Simulation summary

Formula & Symmetry & Case & Method & Result \\
\hline
monoclinic Pd8As2P & C2/m, no. 12 & - & PBEsol & computed band gap 0.00 eV \\
monoclinic GeSi5 & C2, no. 5 & neutral germanium-on-silicon antisite defect (site 1 of 6), 48-atom cell, Ge-rich & r2SCAN & formation energy E_f 0.02 eV \\